| Formula | Case | Functional | E_vac − E_F [eV] |
|---|---|---|---|
| ZnAgPtSc | (110)-oriented slab, t ≈ 9 Å, outermost Ag atoms replaced with Au | BLYP | 3.89 |